Calculated properties

HISS predicts that SrCa₅S₆ (No. 12) has a calculated smallest direct gap of 4.533 eV.
r2SCAN+D3(BJ) gives Ta₂Se (No. 129) a density of states within about 0.4 eV of the Fermi level of 0.550 states/eV per atom.
HSE06 hybrid DFT gives barium nickelate (No. 186) a calculated band gap of 3.12 eV.
HSE06 hybrid DFT predicts that a (110)-oriented CoPd₃ surface (No. 123) (t_film = 7.6 Å) has a density of states within about 0.2 eV of the Fermi level of 0.272 states/eV per atom, a spin polarisation near the Fermi level of -17.28 % and a largest spin moment on one atom of 2.579 μB.
DFT (PBEsol) predicts that HfIrCuAl (No. 216) has an energy of formation of -0.64 eV per atom.
r2SCAN meta-GGA predicts that neutral Mg on the Zn site (Mg_Zn) (site 3 of 3) in MgZn₃S₂Se₂ (No. 6) (32-atom cell, chemical potentials of the pure elements) has a defect formation energy of -1.29 eV.
HSE06 hybrid DFT gives the neutral Se vacancy (V_Se) in a sheet of In₂SeS (simulation box of 32 atoms) (remark: doubtful) an ionization potential of 6.03 eV.
HSE06 hybrid DFT gives Nb3Mo2CrC6 (C2/m) a calculated band gap of 0.00 eV.
r2SCAN meta-GGA predicts that a (100)-oriented YFe₄Si₂ surface (No. 136) (t_film = 3.5 Å) (remark: doubtful) has a spin polarisation near the Fermi level of -35.05 %.
mBEEF predicts that RuCo₄Cu₉ (No. 187) has a density of states within about 0.4 eV of the Fermi level of 0.580 states/eV per atom, a spin polarisation near the Fermi level of -32.43 % and a largest spin moment on one atom of 1.905 μB.
DFT (PBEsol) predicts that CrMo₃C₂N₂ (No. 156) has a density of states within about 0.2 eV of the Fermi level of 0.363 states/eV per atom, a shear modulus (Hill average) of 254.7 GPa, a Young's modulus (Hill average) of 622.3 GPa, an elastic constant C11 of 649.4 GPa, an elastic constant C12 of 190.5 GPa and an elastic constant C13 of 214.7 GPa.
r2SCAN meta-GGA predicts that Be₆Cd₂Zn₄Te₁₁Br (No. 156) (dopants on mutually distant sites) has a shortest distance between the two Br atoms of 5.966 Å.
HSE06+D3 gives a free-standing 2D crystal of Mo₂Se₃Te (No. 10) (2-layer stack) a mean distance to the nearest neighbour of 2.538 Å, a height between the outermost atoms of 10.25 Å and a mean spacing of the layers of 6.594 Å.
DFT (PBEsol) predicts that half-Heusler TiIrAs has a bulk modulus of 187 GPa.
DFT (PBEsol) predicts that Sb substituting for Sn in SnSi5C6 (P-4m2) (1 in 4) has a substitution energy of 1.35 eV.
PBEsol+DMFT gives CoNiP (No. 129) a largest lasting moment of a d shell in the paramagnet of 0.081 μB, a largest instantaneous moment of a d shell of 1.383 μB and a mass enhancement of the quasiparticles of 1.310.
LDA (VWN) predicts that the (100) surface of Ca3Ir4Sn4 (I-43m) (8.0 Å film) (remark: doubtful: it includes the strain energy of another functional's geometry) has a surface energy of 1.51 J/m².
DFT (PBEsol) predicts that a (112̄0)-oriented CsHgInCl₆ surface (No. 149) (t_film = 13.5 Å) has an electron affinity of 4.32 eV.
HSE06 hybrid DFT gives Sb substituting for Sn (next to 2 Ge and 2 Sn) in Sn3SiGe4 (Pmm2) (1 in 12) a substitution energy of 0.55 eV.
r2SCAN meta-GGA gives a substitutional O impurity at the Cl site (O_Cl) in cubic thallium manganese chloride (site fraction 1/18) a net spin moment of the cell of 1 μB and a largest spin moment on one atom of 4.454 μB.
N12-SX gives a (100)-oriented BaGaAl surface (No. 129) (t_film = 8.9 Å) a calculated band gap of 0.00 eV.
r2SCAN meta-GGA predicts that neutral Ca on the Pt site (Ca_Pt) (site 1 of 3) in Ca₂Pt₄Al₃Si (No. 115) (simulation box of 30 atoms) has a mean outward shift of the defect site's first shell of neighbours of 0.278 Å and a largest shift of a host atom of 0.284 Å.
rVV10 predicts that Nb2Mo3Se10 (Cm) has a density of states within about 0.4 eV of the Fermi level of 0.353 states/eV per atom.
LDA+SOC gives a (100)-oriented sodium monouranate surface (No. 55) (t_film = 14.2 Å) an electron affinity of 4.41 eV.
r2SCAN meta-GGA predicts that a (101̄0)-oriented CaY₂Cu₆ surface (No. 191) (t_film = 18.8 Å) (remark: doubtful) has a density of states within about 0.2 eV of the Fermi level of 0.600 states/eV per atom.
DFT (PBEsol) predicts that a (101̄0)-oriented ζ′-Au₅Sn surface (t_film = 7.4 Å) has a work function of 4.88 eV.
vdW-DF3-opt1 gives a (010)-oriented Mg₂PdAu₆ surface (No. 12) (t_film = 3.9 Å) a density of states within about 0.2 eV of the Fermi level of 0.390 states/eV per atom.
r2SCAN meta-GGA predicts that a (110)-oriented MgSc₃Ni₂ surface (No. 123) (t_film = 6.7 Å) has a calculated band gap of 0.00 eV.
DFT-LDA gives a (111)-oriented L12 Cu₃Zn surface (t_film = 8.4 Å) a density of states within about 0.2 eV of the Fermi level of 0.423 states/eV per atom.
HLE17 predicts that ZrSn3S7Se (Pm) has a mean electron mass of 0.64 electron masses.
WC predicts that a (100)-oriented Ca₂Cu₃O₅ surface (No. 65) (t_film = 3.8 Å) has a surface energy of 1.32 J/m².
SevenNet-0 (machine-learned potential) predicts that a neutral Al-on-Ni antisite (site 2 of 4) in Ni7Al3 (C2/m) (30-atom cell, Ni-rich) has a defect formation energy of 1.38 eV.